First-principles data

hexagonal HfTi6In in P-6m2, #187 by LDA+SOC -> electronic density of states near the Fermi level (within about 0.4 eV) 1.313 states/eV per atom
tetragonal Co2PtPdSi2 in P-4m2, #115 by BEEF-vdW -> electronic density of states near the Fermi level (within about 0.4 eV) 0.621 states/eV per atom
MoCo2Al3 in P4/mmm by LDA -> electronic density of states near the Fermi level (within about 0.4 eV) 0.696 states/eV per atom
orthorhombic Pt2Pd2Fe3Co3 in Pmn21, #31, 2 + 2 superlattice by GGA-PBEsol -> electronic density of states near the Fermi level (within about 0.4 eV) 0.991 states/eV per atom, spin polarization ratio near the Fermi energy -43.95 %, highest spin moment of any atom 2.871 μ_B
monoclinic TaNbCo3Ru in P2/m, #10, 1 + 1 superlattice by mBEEF -> electronic density of states near the Fermi level (within about 0.4 eV) 0.904 states/eV per atom, spin polarization ratio near the Fermi energy 1.67 %, highest spin moment of any atom 1.453 μ_B
orthorhombic SrRhNiBiSb in Pma2, #28, 2 + 2 superlattice by AM05 -> electronic density of states near the Fermi level (within about 0.4 eV) 0.626 states/eV per atom
hexagonal YSiGe in P6/mmm, #191, 4 + 4 superlattice by r²SCAN -> electronic density of states near the Fermi level (within about 0.4 eV) 0.488 states/eV per atom
tetragonal CoInSn in P4/nbm, #125, 2 + 2 superlattice by HSE -> electronic density of states near the Fermi level (within about 0.4 eV) 0.386 states/eV per atom
tetragonal LiPdAu in P-4m2, #115, 2 + 2 superlattice by BLYP -> electronic density of states near the Fermi level (within about 0.4 eV) 0.399 states/eV per atom
orthorhombic Sc3BiS2 in Immm, #71 by GGA-PBEsol -> electronic density of states near the Fermi level (within about 0.4 eV) 0.520 states/eV per atom
tetragonal AgCuAuI4 in I-4, #82 by r²SCAN -> electronic density of states near the Fermi level (within about 0.4 eV) 0.713 states/eV per atom
tetragonal FeCo2Ir2ZnGa2 in P4/mmm, #123, 2 + 2 superlattice by r²SCAN -> electronic density of states near the Fermi level (within about 0.4 eV) 0.449 states/eV per atom, spin polarization ratio near the Fermi energy -23.97 %, Voigt–Reuss–Hill shear modulus 98.96 GPa, VRH-averaged elastic modulus E 256.5 GPa, elastic stiffness coefficient c11 368.1 GPa, elastic stiffness coefficient c12 109.2 GPa